1,2,4-triazole adsorbed on amorphous Si3N4 with 4.3 NH2 and 4.3 NH per nm², coverage 0.86 per nm², intact / r2SCAN+rVV10 (remark: not checked against measurements; one small patch, and a learned potential made the glass; the surface is metastable, as it has a lower form) / adsorption energy E_ads (negative = exothermic): -1.09 eV
low quartz (silica), oxygen divacancy (V_{O}–V_{O}), charge +1, spin 1/2, about C1 symmetry, nucleus: Si with 3 O at 1.62 to 1.64 Å and 1 Si at 2.41 Å, 2.41 Å from the atom with the most spin / HSE06 (remark: this charge is never the stable one) / site spin magnetisation (Voronoi-cell integration): 0.119 electrons / site-projected net spin of s character (PAW sphere): 0.031 electrons / p-projected spin magnetization within the atom's PAW sphere: 0.036 electrons / d-projected spin magnetization within the atom's PAW sphere: 0.005 electrons
the reaction Mo(PF3)2* → Mo(PF3)* + PF3* on Si-terminated tetragonal MoSi2(112) / rev-vdW-DF2 / transition-state Mo–P bond length for the bond being broken: 3.56 Å / magnitude of the TS imaginary frequency with the slab atoms held fixed: 42 1/cm / net atomic Bader charges summed over the adsorbate in the transition state: -0.11 e / ZPE correction to the forward barrier: -0.05 eV
tantalum in Im-3m, #229, step running along the [1-11] direction on the (110) facet, unreconstructed, one layer high, from the vicinal (5 4 -1) surface with terraces 12.1 Å wide / LDA on rescaled PBEsol geometries (remark: such dipoles came out smaller than the few measured ones) / dipole moment per step-edge period μ_step (positive for a work function decrease): 0.320 D
clean TiN (100) facet, reaction SiMe3Cl → SiMe3* + Cl* (SiMe3Cl = chlorotrimethylsilane), 1.16 nm² cell / rev-vdW-DF2//r2SCAN+rVV10 (remark: r2SCAN+rVV10 missed its lab check on barriers; its electronic state is in doubt) / activation barrier from the adsorbed state: 0.90 eV / E_TS relative to the separated reactants: 0.33 eV
the reaction SiN(CH3)2* → N(CH3)2* + Si* on Si-terminated ZrSi2(021) (axes c < a < b) / harmonic transition-state theory on optB88-vdW//rev-vdW-DF2 (remark: the same calculation in rev-vdW-DF2 missed its lab check on barriers) / log10(k_f/s⁻¹) at 200 °C: 1.7 / log10(k_f/s⁻¹) at 300 °C: 3.4 / log10(k_f/s⁻¹) at 400 °C: 4.6 / log10 of the reverse reaction rate per site in s⁻¹ at unit coverages and 300 °C: 1.2
reaction in water with reactants SiF2(OSiH3)2 and H3PO4 and products SiF2(OSiH3)(OP(O)(OH)2) and SiH3(OH), undissociated molecules at 1 mol/L in pure water, no explicit solvent / DLPNO-CCSD(T)/CBS//B3LYP-D4 plus ωB97M-V/SMD solvation (remark: checked against only a few measurements) / Gibbs free energy of reaction at 25 °C: 23.3 kJ mol⁻¹
Bi adatom on a free-standing 1H-NbS2 monolayer containing a single top-layer S vacancy, where it lands from above / rev-vdW-DF2 (remark: the same calculation in r2SCAN+rVV10 missed its lab check) / atom height above the monolayer mid-plane: 2.44 Å
hydroxylated m-ZrO2(-111) with 4.5 × 10¹⁴ bridging OH/cm², reaction O-H* + HfCl4 → O-HfCl3* + HCl at a full inhibitor layer of butanethiol (bound by BuSH + OH* → C4H9S* + H2O; 3.0 per nm²), 1.33 nm² cell, gas at 10 Pa / transition-state theory on r2SCAN+rVV10 (remark: not checked against measurements; from a constrained structure, not a true saddle; the products lie above the transition state; with estimated vibrations) / log10(net TOF / s⁻¹) at 150 °C, without competing reactions: -1.0 / log10(net TOF / s⁻¹) at 250 °C, without competing reactions: 1.8 / log10(net TOF / s⁻¹) at 350 °C, without competing reactions: 3.5
Cl at the Σ17 (410)[001] symmetric tilt grain boundary in fcc Cu, 1.26 solute atoms per nm² / r2SCAN (remark: this method missed its lab check) / ΔE_seg of the lowest-energy segregation site vs. the most stable bulk Cu site (negative = favourable): -1.29 eV
yttrium aluminum garnet (YAG), interstitial P (P_{i}) / HSE06 (remark: a lower state may be missing; this method missed its lab check) / highest stable defect charge state: 5 e
surface reaction NH3_ads → NH2_ads + H_ads on Rh(111) with 4.0 × 10¹⁴ cm⁻² of preadsorbed Cl, 1.01 nm² cell / harmonic transition-state theory on rev-vdW-DF2 (remark: this method missed its lab check on clean surfaces' barriers) / log10(k_f/s⁻¹) at 200 °C: -1.4 / log10(k_f/s⁻¹) at 300 °C: 1.1 / log10(k_f/s⁻¹) at 400 °C: 2.8 / log10 of the reverse reaction rate per site in s⁻¹ at unit coverages and 300 °C: 4.5 / decadic logarithm of the reactive sticking coefficient at 300 °C in the absence of blocking by the layer: -5.6
the reactant complex of the gas-phase reaction Al(CH3CH(CH3)O)(CH3)2 + Si(OH)(NH2)3 → Al(OSi(NH2)3)(CH3)2 + CH3CH(CH3)OH, singlet; second reactant: a molecular model of a silanol on nitride; surface modeled: silicon nitride / ωB97X-D3(BJ) / entropy minus the summed entropies of the isolated reactants, all at 1 bar and 298 K: -218.7 J/(mol K) / additional inter-reactant Al–N bond distance: 2.02 Å / Mayer bond order of the additional Al–N bond between the two reactants: 0.58 / sum of Hirshfeld charges on the atoms of the first reactant: -0.20 e
amorphous indium gallium zinc oxide (In:Ga:Zn = 3:2:1 in atomic ratio) with interstitial hydrogen, 174-atom sample no. 7 / HSE06 (remark: a learned potential made the glass; the activation energy is too high, to judge by measurements) / minimax barrier for long-range diffusion starting at the lowest-energy site, charge state +1: 1.41 eV
amorphous ternary oxide containing gallium and zinc in a mole ratio of 1 to 1, O atom (bonded to 1 Ga and 3 Zn; 3.11 Å from the defect) at interstitial H (charge -1; as a hydroxyl; nearest metals Ga at 2.4 Å, Zn at 2.4 Å, Zn at 2.7 Å, Zn at 3.1 Å and Zn at 3.2 Å) / r2SCAN (remark: such values missed their lab check; a learned potential made the glass; metals trap two of the electrons, and in HSE06 such forms are almost never as stable as charge +1; includes a lasting rearrangement of the glass) / electric quadrupole coupling constant C_Q of the O-17 nucleus: -1.85 MHz / electric-field-gradient (EFG) asymmetry η: 0.34
wurtzite GaN with Ca on 33.3% of the cation sites and Ta on 16.7% of the cation sites, stress-free, one quasi-random Ga24Ca16Ta8N48 cell, single domain / r2SCAN+rVV10 (remark: not checked against measurements; functionals disagree widely) / e33: 1.36 C/m2